Computed values

Calculations on WMoTe4 (space group P-6m2) with LDA yield a theoretical min. direct gap of 0.915 eV.
With PET-OMAD-S (machine-learned potential), we obtain for Pb3Ge2Sn (space group P3m1, No. 156) (remark: without LO-TO splitting) a highest phonon wavenumber at q = 0 (without LO–TO splitting) of 197 cm-1.
Calculations on AgSi3 (space group P6_3/mmc, No. 194) with GGA-PBEsol yield a formation energy of 0.5 eV/atom.
With WC, we obtain for MgNaAs (space group P4/nmm, No. 129) a theoretical band gap of 1.0 eV.
Calculations on TiSnPb2O6 (space group Pmm2, No. 25) with LDA yield a V/N of 13 Å^3/atom.
Calculations on a two-dimensional (2D) nanosheet of BiAs3Se2Te4 with HSE yield an IP of 5.3 eV.
Calculations on monoclinic CoGe (space group C2/m) (-2.4% biaxial strain in the (001) plane) with GGA-PBE yield an electronic density of states near the Fermi level (within about 0.2 eV) of 0.530 states/eV per atom.
Calculations on MoSeTe (space group P-6m2, No. 187) ((0001) plane strained biaxially by +0.5%) with LDA (remark: doubtful) yield a m_h* (harmonic average over directions) of 0.985 m0.
Calculations on ZrCu2Sb2 (space group P-3m1, No. 164) with GGA-PBE (remark: doubtful: it includes the strain energy of another functional's geometry) yield a formation energy of -0.2 eV/atom.
Calculations on ZnCuO2 (space group P4/nmm, No. 129) with GGA-PBEsol yield a formation energy of -0.8 eV/atom.
With LDA, we obtain for Re2OsB2 (space group P4/mbm) (remark: doubtful: it includes the strain energy of another functional's geometry) a formation energy of -0.1 eV/atom.
With SevenNet-l3i5 (machine-learned potential), we obtain for LaHfSr2O6 (space group Fm-3m, No. 225) a lowest zone-centre optic mode frequency (negative when imaginary) of -191.0 cm-1.
Calculations on L21 SnFeRu2 with r²SCAN yield a net magnetization of 1.1 μ_B/atom. Experiment gives it a saturation moment per atom of 0.825 μB (Heusler, 77 K, in a field of 7 kOe).
With GGA-PBE, we obtain for CoRu3Mo2 (space group Cm, No. 8) an electronic density of states near the Fermi level (within about 0.2 eV) of 1.049 states/eV per atom.
Calculations on yttrium orthoaluminate (space group R32, No. 155) (under uniaxial strain of -3% in the [0001] direction) with LDA (remark: doubtful) yield a m_h* (harmonic average over directions) of 1.729 m0.
With GGA-PBEsol, we obtain for Sr2TiRuO6 (space group P4/mmm) (at 4 GPa) (remark: doubtful) a net magnetization of 0.1 μ_B/atom.
Calculations on SnRuSr2O6 (space group P4/mbm, No. 127) with SevenNet-0 (machine-learned potential) yield a V/N of 13 Å^3/atom.
Calculations on SnPbTa6 (space group Pm-3, No. 200) with GGA-PBE yield a V/N of 19 Å^3/atom.
Calculations on Al2Ta5C3 (space group R-3m, No. 166) with GGA-PBE yield a V/N of 14 Å^3/atom.
With PBE+SOC, we obtain for wurtzite BeTe (space group P63mc) a V/N of 23 Å^3/atom.
Calculations on Cr6Ca4O13 (space group I-43m, No. 217) with PBE+U yield a theoretical k-mesh bandgap (can be wider than the actual bandgap, values under 0.1 eV given as 0) of 0.00 eV.
With LAK, we obtain for HfBa3O5 (space group I4/mcm, No. 140) (remark: doubtful: it includes the strain energy of another functional's geometry) a formation energy of -3.2 eV/atom.
With r²SCAN+rVV10, we obtain for SnHgS2 (space group P-6m2, No. 187) (remark: doubtful: the gap is so narrow that the bands may be inverted) an effective mass of electrons of 0.18 m0.
With r²SCAN+D3(BJ), we obtain for ReSSe (space group R3m, No. 160) a unit cell dimension a of 3.211 Å, a cell length c of 18.80 Å, a calculated density of 8.817 g/cm³ and a mean distance to the closest neighbouring atom of 2.428 Å.
Calculations on eta-Hf3N2 (space group R-3m) with GGA-PBE yield a V/N of 14 Å^3/atom.
With PET-OMAD-S (machine-learned potential), we obtain for Cd2SSe (space group P4/mmm, No. 123) a formation energy of -0.5 eV/atom.
With GGA-PBEsol, we obtain for Cs2AgAsBr6 (space group P4/mmm) a formation energy of -1.1 eV/atom.
With GGA-PBE, we obtain for Ni2CoRuGe4 (space group Pm, No. 6) ((001) plane strained biaxially by -1.5%) an electronic density of states near the Fermi level (within about 0.4 eV) of 0.411 states/eV per atom.
Calculations on Li3Co2VO6 (space group C2/m) with SevenNet-l3i5 (machine-learned potential) yield a V/N of 9 Å^3/atom.
With PW91, we obtain for Sn2Ni3Ag2 (space group C2/m, No. 12) ((001) plane strained biaxially by -2.4%) an electronic density of states near the Fermi level (within about 0.2 eV) of 0.597 states/eV per atom.
Calculations on LiInH2F2 (space group R3m, No. 160) (under 8 GPa) with mBJ yield an effective mass of electrons of 0.65 m0.
Calculations on NbTiO4 (space group I-4m2, No. 119) (under uniaxial strain of +1.6% in the [110] direction) with LDA yield a net magnetization of 0.0 μ_B/atom.